Simulation summary

Cd1 In4 Mg1 O8 (space group R3m, no. 160), neutral point defect V_{In} (4-fold site), 28-atom host supercell, chemical potentials taken from the elemental phases
functional: DFT-r2SCAN
energy of formation: 8.5 eV

Cd2HgSeTe2 (space group C2), neutral Hg-on-Te antisite, 24-atom cell, from the pure elements
functional: TM
remark: doubtful: it includes the strain energy of another functional's geometry
energy of formation: 1.5 eV

Pd2 Pt4 V1 (space group C2/m, no. 12), neutral vanadium-on-Pt antisite defect (next to 3 Pd, 8 Pt and 1 V), 28-atom host supercell, chemical potentials taken from the elemental phases
functional: r²SCAN+SOC
remark: doubtful: it includes the strain energy of another functional's geometry
energy of formation: -1.1 eV

As5 In6 N1 (space group Cm, no. 8), neutral point defect V_{As} (site 2 of 3), 36-atom host supercell, chemical potentials taken from the elemental phases
functional: PET-OMAD-S+D3(BJ) (machine-learned potential)
energy of formation: 1.6 eV

Bi2 Ca1 S4, neutral point defect V_{S} (6-fold site) in a sheet, 28-atom host supercell, chemical potentials taken from the elemental phases
functional: DFT-HSE06
energy of formation: 3.1 eV

ordered Mg0.625Cd0.375S (space group P-4, no. 81), neutral point defect Cd_{Mg} (site 4 of 4), 32-atom host supercell, chemical potentials taken from the elemental phases
functional: DFT-r2SCAN
energy of formation: 1.7 eV

ordered Si0.5Ge0.125Sn0.375 (space group Amm2, no. 38), neutral point defect V_{Si} (site 1 of 3), 32-atom host supercell, chemical potentials taken from the elemental phases
functional: DFT-r2SCAN
remark: doubtful: it includes the strain energy of another functional's geometry
energy of formation: 1.6 eV

Ta2Nb5 (space group I4/mmm), neutral Nb vacancy (site 3 of 3), 35-atom cell, Nb-rich
functional: DFT-HSE06
remark: doubtful: it includes the strain energy of another functional's geometry
energy of formation: 3.0 eV

Cd3Zn2SSe4 (space group Cm), neutral Zn vacancy (site 1 of 2), 30-atom cell, from the pure elements
functional: DFT-r2SCAN
energy of formation: 3.7 eV

In1 N1 Zr3 (space group Cmcm, no. 63), neutral point defect V_{Zr} (15-fold site), 30-atom host supercell, chemical potentials taken from the elemental phases
functional: PET-OMat-S (machine-learned potential)
energy of formation: 2.8 eV

tantalum diarsenide (space group C2/m, no. 12), neutral point defect O_{i}, 36-atom simulation cell, As-rich chemical potentials
functional: DFT-HSE06
remark: doubtful: it includes the strain energy of another functional's geometry
energy of formation: -0.7 eV

Cu8 Sn1 (space group I4/mmm, no. 139), neutral point defect V_{Cu} (next to 10 Cu and 2 Sn), 27-atom simulation cell, Cu-rich chemical potentials
functional: MACE-MPA-0 (machine-learned potential)
energy of formation: 0.7 eV

Pt1 V3 Zr2 (space group P63/mmc, no. 194), neutral point defect Pt_{Zr}, 36-atom host supercell, chemical potentials taken from the elemental phases
functional: optB88-vdW
remark: doubtful: it includes the strain energy of another functional's geometry
energy of formation: -0.1 eV

ScFe4Si2 (space group P42/mnm), neutral Sc vacancy, 28-atom cell, from the pure elements
functional: DFT-PBEsol
energy of formation: 4.3 eV

Al2 B1 Ga4 P7 (space group R3m, no. 160), neutral point defect V_{Ga} (site 3 of 4), 56-atom host supercell, chemical potentials taken from the elemental phases
functional: DFT-HSE06
remark: doubtful
energy of formation: 4.9 eV

Al4 Cu5 Ni1 (space group Cm, no. 8), neutral point defect V_{Cu} (next to 6 Al, 4 Cu and 2 Ni), 30-atom host supercell, chemical potentials taken from the elemental phases
functional: DFT-r2SCAN
energy of formation: 1.0 eV